Calculated properties

| formula | symmetry | system | method | remark | result |
|---|---|---|---|---|---|
| A-lanthanum oxide | - | yttrium–germanium defect pair (Y_La–Ge_La), charge +1, atom: Y with 6 O at 2.23 to 2.48 Å, part of the defect | r²SCAN | - | QTAIM atomic charge of Y in the ground state 2.21 e |
| amorphous InGaZnO4 slab bearing 6.9 OH per square nanometer of surface | - | band of the Ga-O stretch of O bonded to Ga and Si (one mode per cell) at the reacting site after the step O-SiH2(NHtBu)* + H2O → O-SiH2(OH)* + tBuNH2 (earlier: SiH2(NHtBu)2 binds at O-H and loses NHtBu as tBuNH2), 1.2 nm² cell | PBEsol | such values missed their lab check in r2SCAN+rVV10; one small patch, and a learned potential made the glass; the product may have lower forms | ω_harm 522 1/cm |
| O vacancy with added H near the amorphous La2O3/amorphous SiO2 interface | - | 3.1 Å into the amorphous La2O3 from interface 1 | HSE06 | one site in one model; shallow levels aren't counted; the passivant doesn't stay bonded at the defect; includes a wider rearrangement of the stack | equilibrium charge state for EF = E_VBM of a-La2O3 3 e; charge state of lowest formation energy at the conduction band minimum of amorphous La2O3 -1 e |
| single Ni impurity atom in a borosilicate glass of composition four B to 15 Si | - | charge +1, mean over cells | r²SCAN+rVV10 on r²SCAN geometries | not checked against measurements; the glass is a bond-switching model | overall barrier to travel 10 Å from the most stable position 0.78 eV |
| quartz (silica) | P3_221, no. 154 | hydrogen–vacancy defect pair (H_i–v_Si), net spin 1 μB at charge -2 and 0 μB at charge -3, in a metastable form at charge -3 | HISS | one charge is never the lowest (negative U); an unsure charge correction; one vibration describes it poorly; such values missed their lab check | dimensionless Huang–Rhys coupling constant S for the defect relaxing in charge state -2 from its charge -3 geometry 37; effective vibrational quantum ħΩ at charge -2 along the generalized coordinate Q between charge states -2 and -3 42 meV; dimensionless Huang–Rhys coupling constant S for the defect relaxing in charge state -3 from its charge -2 geometry 110; effective vibrational quantum ħΩ at charge -3 along the generalized coordinate Q between charge states -2 and -3 22 meV |
| amorphous Ga-Zn-O with Ga:Zn = 1:1 | - | Ga atom (bonded to 4 O; 3.97 Å from the defect) at interstitial H (charge -1; as a hydroxyl; nearest metals Zn at 2.2 Å, Ga at 2.5 Å, Zn at 2.5 Å, Zn at 2.7 Å and Ga at 3.0 Å) | r²SCAN | not checked against measurements; a learned potential made the glass; metals trap two of the electrons; without the cell's charged background, about 0.2 eV higher per unit of positive charge; with the core hole its sign may differ | Ga 1s XPS binding energy shift (initial-state approximation) referenced to the mean of all Ga sites in the defect-free film -0.34 eV; initial-state Ga 1s core-level binding energy shift relative to the same atom in the defect-free structure -0.08 eV |
| the gas-phase dissociation Pd(NH2)(acac)⁻ → Pd(acac)⁻ + NH2 | - | acac: acetylacetonato | ωB97M-V//ωB97X-D3(BJ) | not checked against measurements | 0 K dissociation energy 2.86 eV |
| Mg/Zr co-doped zinc-blende AlN (25% Mg and 25% Zr, as fractions of cation sites) | - | stress-free, one quasi-random Al24Mg12Zr12N48 cell | HSE06 on r²SCAN+rVV10 geometries | not checked against measurements | highest occupied level relative to that of the wurtzite phase, aligned at the anions -0.54 eV; CBM relative to wurtzite CBM (aligned at the anions) -0.24 eV |
| tungstenite (tungsten disulfide) | P6_3/mmc, no. 194 | vacancy–carbon defect pair (v_W–C_S), 2H polytype, at the measured lattice, charge 0, C1 symmetry, local vibrational mode: the 5th highest of 6, mostly of atoms other than the defect's C, in a phonon gap | r²SCAN | - | fraction of the mode's kinetic energy on a nearby S atom (smaller contribution of 2 such atoms) 0.02 |
| 2H-molybdenum disulfide | P6_3/mmc, no. 194 | titanium–oxygen defect pair (Ti_Mo–O_S), 2H polytype, at the measured lattice, charge -2, atom: O with 1 Ti at 2.02 Å and 2 Mo at 2.06 Å, part of the defect | r²SCAN | - | QTAIM atomic charge of O in the ground state -1.09 e |
| magnesium oxide | - | substitutional vanadium on the magnesium site, charge +1, spin 1, about D4h symmetry, nucleus: V with 6 O at 2.02 to 2.08 Å, part of the defect and with the most spin | r²SCAN on HSE06 geometries | transition-metal guests' couplings missed their lab check; the orbital term is left out, and may be large | ⁵¹V isotropic HFCC -99.4 MHz; ⁵¹V anisotropic hyperfine coupling constant b (A∥ = A_iso + 2b) 50.0 MHz |
| B1 lead selenide | - | ruthenium in an interstitial position (Ru_i) | r²SCAN+rVV10 with HSE06 band edges | a lower state may be missing; a charge may not be stable; this method missed its lab check | highest stable defect charge state 3 e |
| near-interfacial C_i defect in the SiO2-on-4H-SiC(1-100) structure | - | 1.2 Å into the amorphous SiO2 from interface 2, bonded to 1 C + 3 Si at charge +2, bonded to 4 Si at charge -2 | HSE06 | one site in one model; includes a wider rearrangement of the stack; the defect moves or rebonds away from this site; not converged with the cell's size; this method missed its lab check | ε_vert(+1 → 0) − E_VBM of 4H-SiC 1.87 eV; structural relaxation energy after vertical charging, q = +1 to q = 0 0.61 eV; ε_vert(0 → +1) − E_VBM of 4H-SiC 0.51 eV; structural relaxation energy after vertical charging, q = 0 to q = +1 0.75 eV; mass-weighted displacement ΔQ between charge states +1 and 0 1.8 amu^½ Å |
| amorphous In-Ga-Zn oxide (In:Ga:Zn = 5:1:6) | - | Zn atom (bonded to 4 O; 3.97 Å from the defect) at an O vacancy with one H 3.7 Å away (charge -1; as H on metal; the missing O was bonded to 2 In and 2 Zn; the metals nearest to the vacant site are Zn at 1.8 Å, In at 2.0 Å, Zn at 2.3 Å, In at 2.7 Å and In at 3.4 Å) | r²SCAN | not checked against measurements; a learned potential made the glass; it may ionize in a larger cell; metals trap two of the electrons, and in HSE06 such forms are almost never as stable as charge +1; without the cell's charged background, about 0.2 eV higher per unit of positive charge; with the core hole its sign may differ | Zn 1s XPS binding energy shift (initial-state approximation) referenced to the mean of all Zn sites in the defect-free film -0.02 eV; initial-state Zn 1s core-level binding energy shift relative to the same atom in the defect-free structure -0.23 eV |
| α-alumina | - | vacancy–lanthanum defect pair (v_O–La_Al), charge +2 | r²SCAN | such values missed their lab check | initial-state ΔEB(O 1s) w.r.t. perfect crystal (one atom at r = 3.7 Å from defect center, higher-valued of 2 site types at this r) 1.13 eV; O 1s binding energy shift relative to defect-free bulk in the initial-state approximation (single atom 3.8 Å from the defect centre) 1.39 eV; O 1s binding energy shift relative to defect-free bulk in the initial-state approximation (single atom 3.9 Å from the defect centre) 1.20 eV; O 1s binding energy shift relative to defect-free bulk in the initial-state approximation (single atom 5.1 Å from the defect centre) 1.05 eV |
| silicon | - | iron–boron defect pair (Fe_i–B_Si), net spin 4 μB at charge +1 and 3 μB at charge 0 | HSE06 | the carrier changes its orbital on the way; such barriers missed their lab check, and real ones can be far lower | non-radiative electron-capture barrier by Marcus theory, starting from charge state +1 2.40 eV; Marcus-theory energy barrier to hole capture, initial charge 0 0.00 eV |
| gaseous Cu(nacnac)(CO) | - | name: carbonyl(N,N'-dimethyl-2,4-pentanediiminato)copper | G0W0@ωB97X-D3(BJ)//ωB97X-D3(BJ) | not checked against measurements | electron binding energy of occupied level 13, numbered downward from the highest with degenerate levels taken together 13.7 eV; electron binding energy of occupied level 14, numbered downward from the highest with degenerate levels taken together 13.8 eV; electron binding energy of occupied level 15, numbered downward from the highest with degenerate levels taken together 14.3 eV; electron binding energy of occupied level 16, numbered downward from the highest with degenerate levels taken together 14.5 eV; electron binding energy of occupied level 17, numbered downward from the highest with degenerate levels taken together 15.1 eV; electron binding energy of occupied level 18, numbered downward from the highest with degenerate levels taken together 15.4 eV |
| cubic Sc2O3 | Ia-3 | N on O's site next to Zr on Sc's site, charge -2, C1 symmetry, local vibrational mode: the only one | HSE06 at r²SCAN's lattice | its lab check passed, but had no case like this; may lie within the host's longitudinal optical band | harmonic vibrational wavenumber 731 1/cm |
| ferroelectric orthorhombic hafnium oxide | - | hydrogen–carbon defect pair (H_i–C_O), charge 0, spin 1/2, on the O site with 3 Hf at a mean 2.10 Å, about C1 symmetry, nucleus: Hf with 6 O at 2.05 to 2.27 Å and 1 C at 2.27 Å, 2.27 Å from the atom with the most spin | PBEsol on HSE06 geometries | this charge is never the stable one; the electron may be partly the host's own | site spin magnetisation (Voronoi-cell integration) 0.034 electrons |
| initially bare GaN(10-10), after replacing 2 N by 3 O at 6.1 places per nm² | - | reaction 2 N(surface) + 3 H2O(g) → 3 O(surface) + 2 NH3(g), 0.99 nm² cell | RPBE//r²SCAN+rVV10 | not checked against measurements | ΔEr averaged over coverage from 0 to this value -2.38 eV; average ΔE of reaction over the coverage range from 4.1 per nm² to the present coverage -2.02 eV |
| adsorbate-free β-Si3N4(0001) | - | intact adsorbed CF4, coverage 0.67 per nm² | r²SCAN on r²SCAN+rVV10 geometries | the surface is metastable, as it has a lower form; at best metastable, as a reacted form is lower | ΔE_vac relative to the adsorbate-free surface -0.53 eV |
| the reactant complex of the gas-phase ligand exchange WH3Br2 + AlH3 → WH4Br + AlH2Br | - | doublet | r²SCAN-D4//ωB97X-D3(BJ) | not checked against measurements; strong spin-orbit coupling is left out | ΔH_298 with respect to the isolated reactants -163.5 kJ/mol |
| HfZrO4 | Pc | Al on Zr's site next to F on O's site, polar orthorhombic phase, Hf and Zr in alternate (001) planes, charge +1, spin 1/2, on the O site with 2 Hf and 1 Zr at a mean 2.11 Å, about C1 symmetry, nucleus: O with 1 Al at 1.97 Å, 1 Zr at 2.08 Å, 1 Hf at 2.23 Å and 1 O at 2.27 Å, 2.27 Å from the atom with the most spin | HSE06 | a lower, rearranged state exists | ¹⁷O isotropic hyperfine coupling constant -53.4 MHz; anisotropic ¹⁷O hyperfine coupling constant b (A∥ = a + 2b) -41.8 MHz; nuclear quadrupole coupling constant of ¹⁷O -3.20 MHz; η 0.30; site spin magnetisation (Voronoi-cell integration) 0.251 electrons; site-projected net spin of s character (PAW sphere) 0.008 electrons |
| am-In2O3 | - | O atom (of a hydroxyl; neighbours In at 2.16 Å (which has 6 O), In at 2.19 Å (5 O), In at 2.63 Å (6 O); H at 0.978 Å; 0.98 Å from the defect) at two interstitial H from a split H2 (charge 0; as one H on metal and a hydroxyl; the metals nearest to either H are In at 1.9 Å, In at 2.1 Å, In at 2.6 Å, In at 2.6 Å and In at 3.1 Å) | LAK ΔSCF on r²SCAN geometries | a learned potential made the glass; includes a lasting rearrangement of the glass | O 1s binding energy relative to the average for oxygen in the defect-free film 1.48 eV |